DFT results

formula  case  method  result
ZrO2, polar orthorhombic phase (Pca21)  film constrained in plane to the (111) net of the polar phase, biaxially strained by +1%, in its own energetically favored orientation  r2SCAN+rVV10  mean net Bader charge of Zr 2.69 e; mean net Bader charge of O -1.35 e
polar orthorhombic (Pca21) ZrO2 with N on 3.12% of the anion sites and compensating vacancies on 1.56% of the O sites  (001) film, ε_biaxial = +2%, Zr32O61N2 per cell  r2SCAN+rVV10  mean net Bader charge of Zr 2.67 e; mean net Bader charge of O -1.35 e; mean net Bader charge of N -1.68 e
monoclinic ZrO2 (P21/c) missing 3.12% of its O atoms, with the resulting vacancies uncompensated  epitaxially constrained to the polar phase's +2% biaxially strained (001) plane, in its own most stable orientation, Zr32O62 cell  r2SCAN+rVV10  mean net Bader charge of Zr 2.61 e; mean net Bader charge of O -1.35 e
monoclinic (P21/c) ZrO2 with Se on 6.25% of the anion sites  Zr32O60Se4 supercell, cell shape and volume relaxed to zero stress  r2SCAN+rVV10  mean net Bader charge of Zr 2.64 e; mean net Bader charge of O -1.34 e; mean net Bader charge of Se -1.04 e